Computed values

[PBEsol] PtNiGeSi (Pmc21) (remark: without LO-TO splitting): ω_max(Γ) = 392 cm^-1
[r²SCAN] CaZn3O4 (R-3m, #166): electron effective mass = 0.27 m0
[r²SCAN] Ga2AlP2Bi (I-4m2, #119): V/N = 23.7 A^3/atom
[r²SCAN] TiCoGe (P-62m, #189) (remark: doubtful: the cells may be in different spin or electronic states, so their differences needn't come from the stated change): magnetic moment per atom = 0.18 μB per atom